DFT results

According to r²SCAN+D3(BJ), AlGaTe2 in No. 8 (under biaxial strain of +3% in the (001) plane, other dimensions fixed) has a hole mass (harmonic mean over directions) of 0.311 m_e, an energy relative to the unstrained cell of 15.26 meV/atom and a mean in-plane stress, positive in tension of 2.472 GPa.